Computed values

Nb2Ge (Pnma) / r2SCAN / bulk modulus K: 188 GPa
zinc-blende Ge0.5Si0.5 / r²SCAN+rVV10 / κ_L along a at 300 K (BTE, r2SCAN): 136.73 W/mK / κ_ph(300 K) parallel to b from the Peierls–Boltzmann equation at the r²SCAN level: 136.73 W/mK / lattice contribution to the c-axis thermal conductivity at 300 K from Boltzmann transport theory at the r2SCAN level: 136.73 W/mK / thermal-conductivity-weighted median phonon mean free path at 300 K from r2SCAN BTE calculations: 845.5 nm / isotopically pure average lattice thermal conductivity at 300 K (r2SCAN, BTE): 203.96 W/mK / r2SCAN BTE 4ph share of heat-carrying phonon scattering at T = 300 K: 12.4 %
cubic SnNa6Br8(210) surface (#225) / r2SCAN / surface energy per unit area: 0.21 J m-2
Al9Si2O16(BO3) (Cm) / r²SCAN0 / electronic part of the relative permittivity (ε_el): 2.56 / frequency of the lowest-lying optic mode at the zone centre: 146 cm^-1 / highest optical phonon frequency for q → 0 including the nonanalytic term: 1432 cm^-1
tetragonal Ni2Fe3(105) surface (#123) / r2SCAN / work function: 4.88 eV
tetragonal ZnCu2Sr2O2S2(102) surface (#139) / r²SCAN+rVV10 / surface energy per unit area: 0.98 J m-2
Li2CoO2 (P-3m1) / r²SCAN+U / net magnetic moment μ: 0.00 μB per atom
BaSnI4 (P2/c) / AMSET without the carriers' screening of phonons (r²SCAN's bands fitted to HSE06's, with spin-orbit coupling) / ratio of POP to total scattering rate for electrons in the pristine crystal at T = 900 K: 89 % / best-to-worst-axis S²σ ratio at 900 K from AMSET, at the electron concentration that maximizes the best-axis S²σ: 8.1 / maximum n-type power factor along the best axis at 900 K (AMSET): 1.5 μW/(cm K²) / electrical conductivity at an electron concentration of 10¹⁹ cm⁻³ and 900 K (AMSET): 0.00 S/cm / AMSET carrier mobility at an n-type doping level of 10¹⁹ cm⁻³ and T = 900 K: 0.0 cm2/V·s